DFT results

Calculations on K2In7Bi in No. 115 with r2SCAN+rVV10 yield a net magnetization of 0.00 μB/atom.
Calculations on KCdAs in No. 129 with r2SCAN+rVV10 yield a net magnetization of 0.00 μB/atom.
With DFT (r2SCAN), we obtain for AsS2 in No. 12 a net magnetization of 0.00 μB/atom.
With hybrid DFT (HSE06), we obtain for wulfenite (lead molybdate) a net magnetization of 0.00 μB/atom.